First-principles data

At the r2SCAN's harmonic phonons, and in part a learned potential's expansion of a structure that it relaxed and DFT didn't level, ordered K0.5Na0.5S (space group P6_3/mmc) shows a zero-point shift of the gap, with r2SCAN's phonons of -219 meV, a shift of the gap at 300 K from the static crystal's, with r2SCAN's phonons of -331 meV and a change of the gap with temperature near 300 K, with r2SCAN's phonons of -0.670 meV/K.